Calculated properties

Q: What does rev-vdW-DF2 give for the WCl6* + Si* → WCl5* + SiCl* step on the (110) surface of W (remark: this method missed its lab check; the path may rise further; only an estimate, as no saddle converged)?
A: The activation barrier from the separately adsorbed reactants is 0.20 eV.